DFT results

Task: estimate the transition-state theory on rev-vdW-DF2//r2SCAN+rVV10 result for the reaction [CH3S]* + Hf(NMe2)4 → NMe2* + [CH3S]Hf(NMe2)3 (Hf(NMe2)4 = tetrakis(dimethylamido)hafnium) at a full inhibitor layer of methanethiol (bound by MeSH → CH3S* + ½ H2; 8.1 per nm²), less one molecule per cell, on clean (110) surface of tungsten (in-plane cell area 1.48 nm², pressure of the gas 10 Pa) (remark: not checked against measurements; an inhibitor lifts off the surface, over an unknown barrier; from a constrained structure, not a true saddle; the final products' energy is unknown; the reference layer relaxed to a lower form; with estimated vibrations).
Answer: log10 of the net rate per site in s⁻¹, ignoring competing reactions (150 °C) -39.4, log10 of the net rate per site in s⁻¹, ignoring competing reactions (250 °C) -33.2 and log10 of the net rate per site in s⁻¹, ignoring competing reactions (350 °C) -28.9